Computed values

dangling bond on a Ga atom back-bonded to two As and one O, near the interface between Al2O3 and In0.5Ga0.5As(001) terminated by cations, 0.5 Å into the In0.5Ga0.5As from interface 2, the lower cation-terminated (001) face of In0.5Ga0.5As against Al2O3, total charge 0, reaction: Ga• + NH3 → Ga-NH2 + H | HISS (remark: one path at one site in one model; the dangling bond's spin starts on another atom; the released atom ends up bonded, not free; not checked against measurements) | energy of the initial state with respect to the neutral dangling bond plus free NH3: -0.83 eV